Simulation summary

formula; symmetry; method; Im ε_inter at ħω = 0.5 eV; Im ε_inter at ħω = 0.75 eV; Im ε_inter at ħω = 1 eV; Im ε_inter at ħω = 1.25 eV; Im ε_inter at ħω = 1.5 eV; Im ε_inter at ħω = 2 eV
LaRh2Si; Cmcm; DFT-r2SCAN; 42; 31; 28; 32; 27; 20
Sr3Cu11; Immm; DFT-r2SCAN; 61; 50; 38; 22; 14; 11